First-principles data

Within PBE, Ba2 Nb1 O6 Sc1 (space group Amm2) (in the ScPb<sub>2</sub>NbO<sub>6</sub> lattice) (remark: doubtful) is found to have a hole mass (harmonic mean over directions) of 1.661 m_e. Within r2SCAN+D4, Al1 Ga1 Mg1 Se4 (space group I-4) is found to have a hole mass (harmonic mean over directions) of 0.679 m_e. Within PBEsol, CuZn2ScS4 (space group I-42m) is found to have a hole mass (harmonic mean over directions) of 1.063 m_e. Ge4 S3 Sn4 Te9 (space group P1) was studied in rVV10 (remark: doubtful: the gap is so narrow that the bands may be inverted), where its hole mass (harmonic mean over directions) equals 0.666 m_e. Within PBEsol, Mn1 S5 Zn4 (space group P3m1) (ε<sub>biax</sub> = -1.6% in the (11-20) plane) is found to have a hole mass (harmonic mean over directions) of 0.684 m_e and a largest spin moment on one atom of 4.444 μB. Within PBEsol, Be3 Cd2 S7 Zn2 (space group R3m) is found to have a hole mass (harmonic mean over directions) of 0.707 m_e. Within optB86b-vdW, a 2D form of Br1 Cr1 O1 is found to have a hole mass (harmonic mean over directions) of 0.599 m_e and a largest spin moment on one atom of 2.829 μB. Ca3 Mn2 O7 (space group Cmcm) was studied in r2SCAN, where its hole mass (harmonic mean over directions) equals 2.312 m_e and its largest spin moment on one atom equals 2.641 μB. Within PBE, La1 O6 Sc1 Y2 (space group R3) is found to have a hole mass (harmonic mean over directions) of 1.677 m_e, a shear modulus (Hill average) of 55.51 GPa, a Young's modulus (Hill average) of 146.3 GPa, an elastic constant C11 of 241.0 GPa and an elastic constant C12 of 124.3 GPa. Within LDA, O4 Si1 Sn1 (space group P2<sub>1</sub>/c) ([100] axis strained uniaxially by -1%) is found to have a hole mass (harmonic mean over directions) of 1.513 m_e, an energy relative to the unstrained cell of 0.755 meV/atom and a uniaxial stress, positive in tension of -2.489 GPa. monoclinic CsH<sub>2</sub>PO<sub>4</sub> (space group P2<sub>1</sub>/m) was studied in LDA (remark: doubtful), where its hole mass (harmonic mean over directions) equals 5.138 m_e. SnSi5C6 (space group R3) (+1.6% biaxial strain in the (0001) plane) was studied in revTPSS, where its hole mass (harmonic mean over directions) equals 0.592 m_e.